Task: estimate the r²SCAN result for Co2Ni13 (P-1).
Answer: 3d orbital population per Co atom (occupied states) 7.7, occupied Co 3d band center relative to the Fermi level -2.95 eV, 3d orbital population per Ni atom (occupied states) 8.8 and occupied Ni 3d band center relative to the Fermi level -2.40 eV

Task: estimate the HSE result for triclinic C₆H₁₀N₄O₄ (P1̄).
Answer: calculated E_gap 5.04 eV

Q: What does r2SCAN+U give for orthorhombic Co₃B₇O₁₃Br (F222)?
A: The ρ is 4.07 g/cm³.

Task: estimate the r²SCAN result for monoclinic Pd₄Zn₅Al (C2/m).
Answer: spectral extent of optical hyperbolicity 0.00 eV and average interband ε₂ between 800 and 2500 nm 30

Q: What does r2SCAN+U give for trigonal KNaWF₆ (P3̄1c)?
A: The electron density-of-states effective mass is 16 m_0, the electron effective density of states (Nc) at room temperature is 1.5e+21 per cm³, the separation between the lowest conduction band and the next one of the same spin is 0.00 eV, the energy of the opposite-spin conduction band minimum above the CBM is 0.93 eV, the m*_DOS,h is 22 m_0 and the Nv at room temperature is 2.6e+21 per cm³.

Q: What does r2SCAN+rVV10 give for monoclinic NbS₄ (C2/c)?
A: The 4d orbital population per Nb atom (occupied states) is 4.1, the 3p orbital population per S atom (occupied states) is 4.2 and the band center ε_3p − E_VBM of occupied S states is -4.25 eV.

Task: estimate the r²SCAN result for orthorhombic La₄Co₃Cu (Pmm2).
Answer: average Bader volume per La atom 25.0 Å³, average Bader volume per Co atom 20.8 Å³ and average Bader volume per Cu atom 21.0 Å³

Task: estimate the r²SCAN result for orthorhombic Y₂In₃Ga₂ (Cmmm).
Answer: unscreened intraband plasma energy 4.68 eV, smallest eigenvalue of the unscreened plasma frequency tensor 3.47 eV, lowest plasmon frequency 12.86 eV, −ε1/ε2 at 633 nm 0.31, opaque-surface solar absorptance α_sol 34 % and visible light transmittance of a 10 nm film 19 %